{"formula": "ThCs2I4Cl2", "sg": "I4/mmm", "xc": "r²SCAN+rVV10", "ρ_calc [g/cm3]": 4.62, "E_hull (compound itself excluded from the hull) [meV atom⁻¹]": 11, "cohesive energy [eV per atom]": 3.76}
{"formula": "Na2PdO3", "sg": "C2/m", "xc": "DFT-r2SCAN", "ρ_calc [g/cm3]": 5.03, "E_hull (compound itself excluded from the hull) [meV atom⁻¹]": -119, "cohesive energy [eV per atom]": 3.71, "lab value": "Na2PdO3 (hexagonal, α-NaFeO2 type, R-3m): density 4.92 g/cm³ (X-ray density, X-ray diffraction)"}
{"formula": "GaO(OH)", "sg": "R3m", "xc": "DFT-r2SCAN", "ρ_calc [g/cm3]": 4.85, "E_hull (compound itself excluded from the hull) [meV atom⁻¹]": 24, "cohesive energy [eV per atom]": 4.41, "lab value": "GaO(OH) (orthorhombic, Pnma): density 5.23 g/cm³ (298 K)"}
{"formula": "CrTiTaO6", "sg": "Cm", "xc": "DFT-r2SCAN", "ρ_calc [g/cm3]": 6.47, "E_hull (compound itself excluded from the hull) [meV atom⁻¹]": 4, "cohesive energy [eV per atom]": 6.68}
{"formula": "CuSr2O2F2", "sg": "Cmce", "xc": "DFT-r2SCAN", "ρ_calc [g/cm3]": 5.17, "cohesive energy [eV per atom]": 5.01}
{"formula": "Fe(OH)3·H2O", "sg": "Pc", "xc": "r²SCAN+U+rVV10", "ρ_calc [g/cm3]": 2.99, "E_hull (compound itself excluded from the hull) [meV atom⁻¹]": 35}
{"formula": "Th2PtCl2", "sg": "P-3m1", "xc": "DFT-r2SCAN", "ρ_calc [g/cm3]": 8.15, "E_hull (compound itself excluded from the hull) [meV atom⁻¹]": 8, "cohesive energy [eV per atom]": 5.81, "density of states at the Fermi level [per eV per atom]": 0.49}
{"formula": "ThOF", "sg": "P4/nmm", "xc": "DFT-r2SCAN", "ρ_calc [g/cm3]": 9.44, "E_hull (compound itself excluded from the hull) [meV atom⁻¹]": 216, "cohesive energy [eV per atom]": 6.95}